Relaxed structures from a DFT study of the aqueous oxidation of the Ge-Ge bond of Ge(GeH3)2(OH)-GeH3 (a cluster model of germanium) by H2O2 with F⁻; 3 further explicit waters, its parts already together, multistep oxidation

They can include metastable forms and fragments. Learned potentials proposed many of the starting structures.

The reactants' complex (1 F, 4 Ge, 18 H and 6 O atoms, charge -1, singlet), relaxed in B3LYP-D4 in a continuum of water:
29
pbc="F F F"
O 0.328 0.966 -0.554
Ge 0.842 -0.759 -0.961
Ge 0.099 -1.21 -3.249
Ge 3.274 -0.651 -0.787
Ge -0.144 -2.313 0.652
O 1.381 1.026 2.497
O 1.398 2.111 1.543
F -2.08 1.272 0.419
O -1.257 0.551 2.783
O -1.093 3.59 1.374
O -3.401 -0.31 -1.204
H -0.618 1.031 -0.25
H -1.44 -1.297 -3.339
H 0.682 -2.553 -3.736
H 0.573 -0.093 -4.202
H 3.71 -0.426 0.674
H 3.824 0.504 -1.65
H 3.892 -1.973 -1.288
H -1.668 -2.118 0.762
H 0.131 -3.754 0.17
H 0.481 -2.14 2.051
H 0.405 0.86 2.64
H 1.079 1.665 0.695
H -1.626 0.764 1.882
H -1.392 -0.402 2.895
H -1.549 2.807 0.988
H -0.204 3.237 1.576
H -2.724 -0.673 -1.794
H -2.902 0.287 -0.588

The products' complex (1 F, 4 Ge, 18 H and 6 O atoms, charge -1, singlet), relaxed in B3LYP-D4 in a continuum of water:
29
pbc="F F F"
O -1.385 -1.092 -0.208
Ge -0.216 -0.618 1.08
Ge -1.476 -0.629 3.174
Ge 1.88 -1.876 0.925
Ge 1.08 2.32 1.678
O 0.17 1.127 0.638
O -2.232 0.856 -3.074
F -0.397 -1.043 -2.637
O 1.054 -3.213 -2.717
O 1.274 0.928 -1.962
O -1.901 2.35 -0.692
H -1.567 0.136 -2.965
H -1.865 -2.072 3.543
H -0.6 -0.038 4.294
H -2.75 0.224 3.018
H 2.574 -1.61 -0.424
H 2.818 -1.448 2.07
H 1.584 -3.382 1.058
H 2.218 1.555 2.373
H 0.078 2.9 2.689
H 1.592 3.373 0.687
H -0.981 -1.103 -1.118
H -2.133 1.395 -2.259
H 0.509 -2.382 -2.686
H 1.745 -3.075 -2.053
H 0.697 0.19 -2.274
H 0.956 1.08 -1.048
H -1.157 1.913 -0.209
H -1.569 3.235 -0.904

An intermediate (1 F, 4 Ge, 18 H and 6 O atoms, charge -1, singlet), relaxed in B3LYP-D4 in a continuum of water:
29
pbc="F F F"
O 1.193 -1.627 1.474
Ge 0.793 -0.649 -0.25
Ge -1.496 -1.531 -0.354
Ge 2.407 -1.92 -1.577
Ge 1.696 1.389 0.766
O 1.231 1.382 -2.439
O 0.17 0.5 -1.972
F -3.832 1.448 -1.758
O -1.666 2.043 -0.902
O -1.632 1.691 1.831
O -0.644 -0.562 3.08
H 1.026 -2.577 1.37
H -2.511 -0.784 0.533
H -2.062 -1.547 -1.792
H -1.452 -2.998 0.139
H 2.532 -1.402 -3.03
H 1.999 -3.411 -1.654
H 3.817 -1.871 -0.943
H 1.591 1.337 2.307
H 1.03 2.693 0.289
H 3.206 1.494 0.435
H 1.749 0.799 -3.021
H -0.941 1.481 -1.329
H -2.902 1.685 -1.384
H -1.612 1.868 0.071
H -1.262 0.87 2.246
H -1.109 2.413 2.211
H 0.047 -1.013 2.506
H -1.368 -1.202 3.149
